crystal  space group  method  lattice constant a [Å]  lattice constant b [Å]  lattice constant c [Å]
Fe6PdNi5  Cmmm, No. 65  r2SCAN meta-GGA  3.574  10.82  7.192